DFT results

When a pair made of a Ge-on-Al substitution and a Mg-on-Al substitution (Ge_{Al}–Mg_{Al}) in AlN (charge -1, spin 1/2, about C1 symmetry, nucleus: Al with 4 N at 1.84 to 1.90 Å, 3.22 Å from the atom with the most spin) is calculated with DD-PBE0 on HSE06 geometries (remark: this charge is never the stable one), the aluminum-27 nuclear quadrupole coupling eQV_zz/h is -4.56 MHz and the integrated spin magnetization in the atom's Voronoi volume is 0.015 electrons.